First-principles data

When Al4Pt2TaTi (Pmm2) is calculated with GAM, the DOS near E_F (about ±0.4 eV) is 0.675 states/eV per atom.
We ran SCAN on InNi4Pd (F-43m) and found that its DOS near E_F (about ±0.4 eV) is 1.065 states/eV per atom.
We ran N12 on a neutral Pt vacancy (VPt) in PtCoWTi (Pmmm) (32 atoms per supercell) and found that its DOS near E_F (about ±0.4 eV) is 1.016 states/eV per atom.
When As3Se2 (R-3m) is calculated with HISS, the DOS near E_F (about ±0.4 eV) is 0.348 states/eV per atom.
We ran r²SCAN on Y substituting for Pd in L12 PdCu3 (Pm-3m) (1 in 8) and found that its DOS near E_F (about ±0.4 eV) is 0.336 states/eV per atom.
When Pd4Au3In2 (C2/m) is calculated with GGA-PBEsol, the DOS near E_F (about ±0.4 eV) is 0.349 states/eV per atom.
We ran GGA-PBEsol on CuBSe2 (C2/m) and found that its DOS near E_F (about ±0.4 eV) is 0.220 states/eV per atom.
When CuBaO2 (P3121) is calculated with HSE, the DOS near E_F (about ±0.4 eV) is 0.349 states/eV per atom.
When a neutral Co vacancy (next to 8 Fe) in FeCo2 (P4/mmm) (24-atom cell) is calculated with r²SCAN+rVV10, the DOS near E_F (about ±0.4 eV) is 0.668 states/eV per atom, the DOS spin polarization near E_F is -59.99 %, the total spin magnetic moment of the cell is 51.33 μB and the maximum spin magnetic moment on a single atom is 3.068 μB.
When a free-standing 2D crystal of CoO2 is calculated with BEEF-vdW, the DOS near E_F (about ±0.4 eV) is 0.754 states/eV per atom, the DOS spin polarization near E_F is -67.32 % and the maximum spin magnetic moment on a single atom is 0.746 μB.
We ran GGA-PBEsol on a Pb substitutional on Au (PbAu) (site 4 of 4) in Au5Ba2As3 (C222) (1 of 15 replaced) and found that its DOS near E_F (about ±0.4 eV) is 0.386 states/eV per atom.
We ran GGA-PBEsol on PtNi6Ge (P-6m2) and found that its DOS near E_F (about ±0.4 eV) is 1.445 states/eV per atom, its DOS spin polarization near E_F is -21.01 % and its maximum spin magnetic moment on a single atom is 0.303 μB.
When SnInAu4Sb2 (I4/mmm) is calculated with r²SCAN, the DOS near E_F (about ±0.4 eV) is 0.449 states/eV per atom.
When L12 InPt3 is calculated with GGA-PBEsol, the DOS near E_F (about ±0.4 eV) is 0.669 states/eV per atom.
We ran HSE12s on Nb2VSi2 (P4/mbm) and found that its DOS near E_F (about ±0.4 eV) is 0.429 states/eV per atom.
We ran WC on a neutral Ru vacancy (next to 9 Al, 1 Ni and 4 Ru) in Ru2NiAgAl6 (Amm2) (30-atom cell) and found that its DOS near E_F (about ±0.4 eV) is 0.279 states/eV per atom.